Simulation summary

- the reaction cyclo[C(CH3)(SiH2)CHCHCHCH]* → (MeCp)* + SiH2* on Si-terminated HfSi(210) (axes b < c < a): RPBE//rev-vdW-DF2 activation barrier from the adsorbed reactant 0.02 eV